Computed values

In2CuAgSe2S2 [No. 5], superlattice with 1/1 periodicity by DFT (PBE) -> mean separation ⟨d⟩ between selenium and its 4 closest neighbors 2.604 Å, mean separation ⟨d⟩ between sulfur and its 4 closest neighbors 2.485 Å
Zn2Hg2Cd2Se3S3 [No. 7], superlattice with 2/2 periodicity by DFT (PBEsol) -> mean separation ⟨d⟩ between selenium and its 4 closest neighbors 2.576 Å, mean separation ⟨d⟩ between sulfur and its 4 closest neighbors 2.478 Å
Cd4S2TeSe [No. 6], superlattice with 2/2 periodicity by DFT (PBEsol) -> mean separation ⟨d⟩ between selenium and its 4 closest neighbors 2.628 Å, mean separation ⟨d⟩ between tellurium and its 4 closest neighbors 2.762 Å